Simulation summary

Sr$_{2}$LaSbO$_{6}$ (space group C2/m) by HSE06 -> volume 15 Å³/atom